First-principles data

formula; system; method; maximum displacement of the host atoms [Å]; host strain energy E_strain [eV]
subsurface interstitial H under the Mo/Si-terminated tetragonal MoSi2(110) surface; 1.9 H atoms/nm², most stable site up to 2.15 Å deep; rev-vdW-DF2; 0.52; 0.51